SnZrSe2Te2 (Cm), -1.2% biaxial strain in the (100) plane by r2SCAN+D3(BJ) → maximum distance from Zr to its first-shell neighbors 2.972 Å, strain along the (100) plane normal 0.845 %
Zr2CoNi (Amm2), -3% uniaxial strain along [001] by DFT (r2SCAN) → maximum distance from Zr to its first-shell neighbors 2.724 Å, avg. transverse strain εT 1.407 %
HfZrTi2Si8 (Pm), -0.8% biaxial strain in the (100) plane by DFT (r2SCAN) → maximum distance from Zr to its first-shell neighbors 2.875 Å, strain along the (100) plane normal 0.485 %
Zr₃AlN (Cmcm) by DFT (r2SCAN) → maximum distance from Zr to its first-shell neighbors 2.307 Å
SrZrO3 (Cmcm), at 7.5 GPa by DFT (r2SCAN) → maximum distance from Zr to its first-shell neighbors 2.075 Å, volume change -4.197 %
ZrPdSi (Pnma), +1.5% biaxial strain in the (001) plane by DFT (r2SCAN) → maximum distance from Zr to its first-shell neighbors 3.520 Å, strain along the (001) plane normal -1.006 %
Hf₃ZrO₈ (Amm2) by DFT (r2SCAN) → maximum distance from Zr to its first-shell neighbors 2.071 Å
ZrW2MoSe3S5 (Pm), -0.5% uniaxial strain along [100] by r2SCAN+D3(BJ) → maximum distance from Zr to its first-shell neighbors 2.680 Å, avg. transverse strain εT 0.102 %
Zr₂Sn₃Se₁₀ (C2/m), uniaxial strain ∥ [010]: +1.6% by r2SCAN+D3(BJ) → maximum distance from Zr to its first-shell neighbors 2.767 Å, avg. transverse strain εT -0.413 %
Zr₃Ti₂Si₃ (Cmcm), +1% (100) biaxial strain by DFT (r2SCAN) → maximum distance from Zr to its first-shell neighbors 3.101 Å
Zr₂HfPdSi₄ (Pm), uniaxial strain ∥ [100]: +2.4% by DFT (r2SCAN) → maximum distance from Zr to its first-shell neighbors 3.083 Å, avg. transverse strain εT -1.057 %
HfZrTi₂Te₈ (P2/m), uniaxial strain ∥ [100]: -2.25% by r2SCAN+D3(BJ) → maximum distance from Zr to its first-shell neighbors 2.877 Å, avg. transverse strain εT 0.500 %
Zr₃Ti₃N (P1), pressurized to 1.5 GPa by DFT (r2SCAN) → maximum distance from Zr to its first-shell neighbors 2.252 Å, volume change -1.212 %
HfTiZr₂O₂ (P1), pressurized to 1.5 GPa by DFT (r2SCAN) → maximum distance from Zr to its first-shell neighbors 2.368 Å, volume change -0.831 %
ZrTi₂MoZn₂ (Cmmm), uniaxial strain ∥ [001]: -1.5% by DFT (r2SCAN) → maximum distance from Zr to its first-shell neighbors 3.248 Å, avg. transverse strain εT 0.632 %
Zr₄In₂AlGa (Cmmm), -1% (001) biaxial strain by DFT (r2SCAN) → maximum distance from Zr to its first-shell neighbors 3.124 Å, strain along the (001) plane normal 0.670 %